vdW-DF2 predicts that SrCaSCl2 (space group P2/m) has an E_f of -2.6 eV/atom.